DFT results

C2H6 adsorbate on a clean wurtzite ZnO(10-10) slab, not dissociated, surface concentration 0.75E14 cm-2; r2SCAN+rVV10; adsorption-induced deformation energy of the surface 0.02 eV; E_def(adsorbate) 0.05 eV; interaction energy between the deformed adsorbate and the deformed surface -0.54 eV; adsorption energy contribution from nonlocal vdW correlation -0.21 eV
Ca+Zr co-substituted Al0.75Sc0.25N in the zinc blende structure (cation site fractions: Ca 8.33%, Zr 8.33%), fully relaxed, single Al28Sc12Zr4Ca4N48 SQS; r²SCAN (remark: not checked against measurements); lattice parameter a 4.618 Å
beta-gallia (No. 12), Sn–Li defect pair (Sn_Ga–Li_Ga), charge +1, spin 1, on the Ga site with 4 O at a mean 1.84 Å and the Ga site with 6 O at a mean 2.00 Å, about Cs symmetry, nucleus: O with 2 Ga at 1.89 to 2.01 Å and 1 Li at 1.93 Å, with the most spin, mean of 2 alike; HSE06; ¹⁷O A-tensor eigenvalue of smallest magnitude 33.6 MHz; oxygen-17 hyperfine interaction tensor eigenvalue with the middle absolute value 34.8 MHz; largest-magnitude principal value of the ¹⁷O hyperfine tensor -156 MHz; core-polarisation term of the isotropic ¹⁷O HFCC 54.3 MHz
adsorbate-free Al(111) surface, ordered monolayer of the alcohol C4H10O (R-OH → RO* + ½ H2, R = butyl), 4.84 molecules/nm², 1 per cell; rev-vdW-DF2 (remark: not checked against measurements); work function of the surface without the monolayer 4.29 eV